DFT results

## LuThPt2 (Amm2)
r2SCAN results
DOS at the Fermi level: 0.71 per eV per atom

## rhombohedral La8SiBi3Te4 (R-3m, rhombohedral)
r2SCAN+rVV10 results
DOS at the Fermi level: 0.44 per eV per atom

## monoclinic ZrRhSi (zirconium rhodium silicide) (P21/m, monoclinic)
r2SCAN results
DOS at the Fermi level: 0.57 per eV per atom

## tetragonal intermetallic Hf3NbZn2 (P4/mmm, tetragonal)
r2SCAN results
DOS at the Fermi level: 0.91 per eV per atom